Computed values

crystal; space group; case; theory; remark; ΔE_sub [eV]
ZnTa2N4; I41/amd; Cu substituting for Zn, 1 in 4; MACE-MPA-0 (machine-learned potential); -; 1.94
cristobalite-type PNO; I212121, no. 24; point defect Sb_P, 1/12 substitution; vdW-DF-C09; doubtful: it includes the strain energy of another functional's geometry; 4.11
zinc-blende GaSb; F-43m; Rh substituting for Ga, 1 in 16; r²SCAN+D3(BJ); -; 1.39
PdHgRh2O6; Cmmm, no. 65; point defect F_O (2-fold site), 1/18 substitution; SevenNet-l3i5 (machine-learned potential); -; -1.15
CuIn3As2Te2; P-4m2; Mn substituting for Cu, 1 in 4; SevenNet-l3i5 (machine-learned potential); -; 0.14
chalcopyrite CdSiAs2; -; point defect Sb_Cd, 1/8 substitution; DFT (PBEsol); -; 2.07
ordered TaSe1.5Te0.5; P-6m2, no. 187; point defect Cl_Se (site 3 of 3), 1/18 substitution; r²SCAN+D3(BJ); -; -0.74
AuIn2; Fm-3m; Y substituting for Au, 1 in 8; r2SCAN meta-GGA; -; 1.40
c-BN; -; point defect Ga_B, 1/27 substitution; r2SCAN meta-GGA; -; 4.85
LaRhPdGa2; I-4m2; Ag substituting for Pd, 1 in 5; MS-B86bl; doubtful: it includes the strain energy of another functional's geometry; 1.39
Pd20Te7; R-3; Cu substituting for Pd (site 3 of 4), 1 in 20; r²SCAN+rVV10; doubtful: it includes the strain energy of another functional's geometry; 0.56
TiCoNi2; P4/mmm, no. 123; point defect Fe_Ni, 1/16 substitution; PET-OMat-S (machine-learned potential); -; 0.57